crystal & symmetry & theory & result \\
\hline
AsBaFZn & P4/nmm & HSE06@PBE & theoretical minimum direct energy gap 0.914 eV \\
Li$_{2}$O$_{6}$SbTa & P4/m & PBE & lowest optical phonon frequency at Γ (imaginary shown as negative) -184.1 cm⁻¹; relative permittivity ε$_{r}$ (electronic contribution, averaged over directions) 4.593; mean long-wavelength refractive index 2.143; refractive index difference n$_{e}$ − n$_{o}$ 0.008 \\